We ran ωB97X-D3(BJ) on gaseous VEt4 (name: tetraethylvanadium) and found that its distance between the central V atom and a coordinating C atom is 2.008 Å, its smallest angle between two V–C bonds at the same V atom is 104 deg and its maximum C-V-C angle is 113 deg.